DFT results

Formula	System	Functional	Remark	Result
rearranged amorphous Si₃N₄ with F and NH	one impact of a neutral 50 eV Ar atom, incidence along the surface normal, lateral distance 0.33 Å to the H atom 1.0 Å below the top and 0.78 Å to the N atom 1.8 Å below the top, slab temperature 0 K, at peak projectile force	r²SCAN	not checked against measurements; one trajectory, not a mean; a learned potential made the glass	potential energy (relative to the slab at rest and the projectile far away) 11.43 eV
argutite (GeO₂)	Feᵢ center, in the lowest-lying minimum on its diffusion path	HSE	the supercell may bias an open shell's anisotropy; not checked against measurements	lowest principal value of the elastic dipole (positive if it expands the crystal) (charge +2, Fermi level at the valence band top) 7.9 eV; middle principal value of the elastic dipole (positive if it expands the crystal) (charge +2, Fermi level at the valence band top) 14.9 eV; highest principal value of the elastic dipole (positive if it expands the crystal) (charge +2, Fermi level at the valence band top) 31.8 eV
wurtzite AlN	Ce_Al center, net charge +1 e	r2SCAN + T-matrix	not checked against measurements; the defect's scattering is probably a little low; a charged defect's resonance can depend on the cell's size	lowest resonant phonon-scattering frequency (sharp or broad, from the scattering phase shifts) 2.7 THz
elementary step Cu(hfac)(cod)* → Cu(cyclo[CCH₂CH₂CHCHCH₂CH₂CH])(hfac)* + H* on θ-CuAl₂(001) (Al termination) precovered with 1.6 CH₃CH(CH₂)CH₃/nm²	1.83 nm² cell, cod: 1,5-cyclooctadiene, hfac: hexafluoroacetylacetonate	rev-vdW-DF2	this method missed its lab check on clean surfaces' barriers; the surface itself rearranges; an adsorbed state may be short-lived; it may split as it lands; the layer has a lower arrangement that the search missed; the barrier may be too high, as the path starts above the reactants' lowest state; the barrier may be too low, as DFT didn't follow the whole path	activation barrier from the adsorbed reactant 1.05 eV